Formula & Space group & Functional & Result \\
\hline
rubidium neptunium fluoride (Rb$_{2}$NpF$_{6}$) & P-31m & r2SCAN+U & nearest neighbours (Np–F) 2.18 Å; nearest neighbours (Rb–F) 2.80 Å \\
potassium thallium fluoride (K$_{4}$TlF$_{5}$) & Immm & DFT (r2SCAN) & nearest neighbours (K–F) 2.64 Å; nearest neighbours (Tl–F) 2.69 Å \\
YBCO-247 (Ba4Y2Cu7O15) & - & DFT (r2SCAN) & nearest neighbours (Cu–O) 1.82 Å; nearest neighbours (Y–O) 2.37 Å; nearest neighbours (Ba–O) 2.74 Å \\
calcium platinum aluminum germanide (Ca$_{2}$Pt$_{4}$Al$_{3}$Ge) & P-4m2 & DFT (r2SCAN) & nearest neighbours (Pt–Al) 2.45 Å; nearest neighbours (Pt–Ge) 2.52 Å; nearest neighbours (Ca–Pt) 3.27 Å \\
erbium copper germanide (Er$_{2}$CuGe$_{6}$) & Amm2 & DFT (r2SCAN) & nearest neighbours (Cu–Ge) 2.30 Å; nearest neighbours (Ge–Ge) 2.46 Å; nearest neighbours (Er–Ge) 2.95 Å \\
CsNpTaO6 & Imma & DFT (r2SCAN) & nearest neighbours (Ta–O) 1.95 Å; nearest neighbours (Np–O) 2.04 Å; nearest neighbours (Cs–O) 3.32 Å \\
potassium silver phosphide (K$_{5}$AgP$_{2}$) & P6$_{3}$/mmc & r2SCAN+rVV10 & nearest neighbours (Ag–P) 2.40 Å; nearest neighbours (K–P) 3.22 Å; nearest neighbours (K–Ag) 3.24 Å \\
Ga$_{3}$Sn intermetallic & Fm-3m & DFT (r2SCAN) & nearest neighbours (Ga–Ga) 3.00 Å; nearest neighbours (Ga–Sn) 3.00 Å \\
PbMg(SO4)2 & C2/m & DFT (r2SCAN) & nearest neighbours (S–O) 1.45 Å; nearest neighbours (Mg–O) 2.00 Å; nearest neighbours (Pb–O) 2.61 Å \\
Zr$_{6}$FeIn$_{2}$ intermetallic & P-62m & DFT (r2SCAN) & nearest neighbours (Zr–Fe) 2.61 Å; nearest neighbours (Zr–In) 3.05 Å \\
yttrium rhodium gallium silicide (Y$_{3}$RhGa$_{3}$Si$_{2}$) & P-62m & DFT (r2SCAN) & nearest neighbours (Rh–Ga) 2.66 Å; nearest neighbours (Ga–Si) 2.68 Å; nearest neighbours (Y–Rh) 2.84 Å \\
ZrNiRuAl intermetallic & F-43m & DFT (r2SCAN) & nearest neighbours (Ru–Al) 2.68 Å; nearest neighbours (Zr–Ni) 2.68 Å \\